Calculations on the (010) surface of Ga5Ge (space group Cmmm) (6.0 Å film) with DFT-LDA (remark: doubtful) yield a mean density of states in a window of roughly ±0.2 eV centred on EF of 0.577 states/eV per atom.

Calculations on WFePt2 intermetallic (space group P4/mmm) with WC yield a mean density of states in a window of roughly ±0.2 eV centred on EF of 0.591 states/eV per atom, a mean Fermi speed of 4.531 10⁵ m/s, a degree of spin polarisation around EF of -34.17 % and a maximum site-projected spin moment of 2.979 μB.

With DFT (PBEsol), we obtain for the (010) surface plane of MnFe4Ni intermetallic (space group Amm2) (4.2 Å thick film) (remark: doubtful) a mean density of states in a window of roughly ±0.2 eV centred on EF of 0.899 states/eV per atom, a degree of spin polarisation around EF of -29.37 % and a maximum site-projected spin moment of 3.732 μB.

Calculations on the (010) surface plane of iridium palladium silicide (IrPdSi2) (space group Pmc21) (12.1 Å thick film) with vdW-DF yield a mean density of states in a window of roughly ±0.2 eV centred on EF of 0.225 states/eV per atom.